PBEsol gives orthorhombic zirconium titanate (ZrTiO₄) in Pmma (-4.5% (001) biaxial strain) a maximum first-shell bond length around zirconium of 2.239 Å and a strain component in the direction normal to (001) of 6.694 %. PBE gives m-zirconia (+1.5% (001) biaxial strain) a maximum first-shell bond length around zirconium of 2.328 Å and a strain component in the direction normal to (001) of -1.317 %.